DFT results

Calculations on CaWSe2O2 (I41) with GGA-PBEsol (remark: doubtful) yield a directional harmonic mean hole mass ⟨1/m_h*⟩⁻¹ of 1.505 m₀.
With HSE, we obtain for hexagonal ScSb (P6₃/mmc, no. 194) a theoretical band gap of 0.0 eV.